L11 CuPt (R-3m), Zn dopant on a Pt site, 1-in-16 replacement | PBEsol | electronic density of states near the Fermi level (within about 0.4 eV): 0.477 states/eV per atom
CSZr2 MAX phase, N dopant on a C site, 1-in-8 replacement | PBE | electronic density of states near the Fermi level (within about 0.4 eV): 0.250 states/eV per atom
La5Sb3 (P63/mcm) | PBE | electronic density of states near the Fermi level (within about 0.4 eV): 1.041 states/eV per atom
Ga2InN2Sb (Cm), neutral vacant Sb site, 30-site supercell | PBEsol | electronic density of states near the Fermi level (within about 0.4 eV): 0.135 states/eV per atom
Ag3Li (I4/mmm), Ni dopant on an Ag site (site 1 of 2), doped with 16.7% nickel | WC | electronic density of states near the Fermi level (within about 0.4 eV): 0.366 states/eV per atom
CaNi4PbSi2 (P-6m2), neutral Si antisite on the Pb site, 32-site supercell | r2SCAN | electronic density of states near the Fermi level (within about 0.4 eV): 0.564 states/eV per atom
GeNiPd (P4/nmm) | optB88-vdW | electronic density of states near the Fermi level (within about 0.4 eV): 0.232 states/eV per atom
TiVCo6N2 (Fm-3m) | LDA | electronic density of states near the Fermi level (within about 0.4 eV): 1.230 states/eV per atom | spin polarization ratio near the Fermi energy: 13.78 % | highest spin moment of any atom: 1.338 Bohr magnetons